r²SCAN run on luzonite-type InGa₃As₄ finished: maximum zone-center phonon frequency without the nonanalytic correction = 251 cm-1